r²SCAN0 predicts that Rh substituting for Ag in AgAlO2 (space group Pna21) (1 in 8) (remark: doubtful) has a computed widest gap near the Fermi level of 2.042 eV. In experiments on undoped AgAlO2 (orthorhombic β, Pna21), the band gap is 2.95 eV.
hybrid DFT (HSE06) gives a substitutional S impurity at the P site (SP) in In<sub>3</sub>NP<sub>2</sub> (space group I-4m2) (1 in 10) a substitution energy of -0.4 eV.
hybrid DFT (HSE06) predicts that a (11-20)-oriented Fe<sub>2</sub>MnNi surface (space group P3m1) (4.9 Å film) has a work function of 3.9 eV.
optB88-vdW predicts that a neutral S monovacancy (VS) (site 3 of 6) in MoReS<sub>3</sub>Se (space group Cm) (24-atom cell) has a density of states within about 0.4 eV of the Fermi level of 0.381 states/eV per atom.
PET-OMat-S (machine-learned potential) gives a (1 1 0)-oriented Al<sub>2</sub>Ni<sub>2</sub>PtRu surface (space group P4mm) (3.9 Å film) a surface energy of 1.8 J/m2.
hybrid DFT (HSE06) predicts that Li<sub>2</sub>NaSb (space group Fm-3m) has a lattice constant a of 6.792 Å, a density of 3.364 g/cm³, a mean distance to the nearest neighbour of 2.941 Å and a shortest distance between two atoms of 2.941 Å.
hybrid DFT (HSE06) predicts that a (1 0 0)-oriented BaMg<sub>2</sub>Si<sub>2</sub> surface (space group I4/mmm) (6.9 Å film) has a work function of 3.5 eV.
DFT (r2SCAN) predicts that a substitutional Al impurity at the Pt site (AlPt) in Pt<sub>2</sub>Pu (space group Fd-3m) (1 in 16) has a substitution energy of -1.8 eV.
DFT (r2SCAN) predicts that Fe<sub>2</sub>Si (space group P-3m1) (remark: doubtful) has a density of states within about 0.4 eV of the Fermi level of 0.416 states/eV per atom, a spin polarisation near the Fermi level of 40.54 % and a largest spin moment on one atom of 2.767 μB.
BLYP gives a (1 0 0)-oriented HfRuSi surface (space group Pnma) (12.7 Å film) (remark: doubtful: it includes the strain energy of another functional's geometry) a surface energy of 2.1 J/m2.
MS0 predicts that the (100) surface of BeZn2Te3 (space group Imm2) (4.2 Å film) has an ionization potential of 5.6 eV.
hybrid DFT (HSE06) gives AsPSb<sub>4</sub>Y<sub>6</sub> (space group Cmmm) a bulk modulus of 69 GPa.
HISS predicts that Co2AuCuSn4 (space group P-3m1) has a computed band gap of 0.0 eV.
DFT (r2SCAN) predicts that a substitutional Y impurity at the Sc site (YSc) (site 1 of 3) in MnS<sub>6</sub>Sc<sub>3</sub> (space group R3) (1 in 9) has a density of states within about 0.4 eV of the Fermi level of 0.254 states/eV per atom, a spin polarisation near the Fermi level of 98.55 %, a net spin moment of the cell of 12 μB and a largest spin moment on one atom of 4.048 μB.
rVV10 gives a substitutional Cl impurity at the S site (Cl<sub>S</sub>) (next to 2 Mo and 1 V) in Mo<sub>2</sub>S<sub>8</sub>VZr (space group Pmm2) (1 in 16) a substitution energy of -0.4 eV.
MS-B86bl predicts that the (100) surface of MgHg2Zn2Se5 (space group I-4m2) (4.2 Å film) has a computed band gap of 1.9 eV.